IrKTeSe (space group C2/m) | MACE-MPA-0 (machine-learned potential) | formation energy -0.5 eV per atom
HgCdSeTe (space group R3m), (11-20) surface plane, slab thickness = 4.5 Å | HSEsol | electron affinity 3.7 eV
Zr2MgN (space group R3m) | PBEsol (remark: without LO-TO splitting) | highest zone-center phonon 530 cm⁻¹
Ti2Hf2S5Se3 (space group P3m1), point defect Lu_{Hf} (site 1 of 2), 1 in every 8 substituted | r²SCAN+D3(BJ)-ATM | calculated gap between filled and empty levels 0.000 eV
PtPd2Ge2 (space group Cmc21), (010) surface plane, slab thickness = 20.4 Å | HSE06 (remark: doubtful: it includes the strain energy of another functional's geometry) | surface energy 1.0 J/m²
CuAg7 (space group P4/mmm), (110) surface plane, slab thickness = 10.1 Å | vdW-DF3-opt2 | density of states within about 0.2 eV of the Fermi level 0.274 states/eV per atom
chalcopyrite ZnGeAs2, point defect Re_{Zn}, 1 in every 8 substituted | AM05 (remark: doubtful: it includes the strain energy of another functional's geometry) | substitution energy 2.7 eV
fluorite-type CoSi2 (space group Fm-3m) | PBEsol | Poisson's ratio (Hill average) 0.317 | longitudinal speed of sound in a polycrystal 7.730 km/s | transverse speed of sound in a polycrystal 4.004 km/s | elastic Debye temperature 575.1 K; vs observed: Debye temperature 520 K (calorimetric, low-temperature specific heat)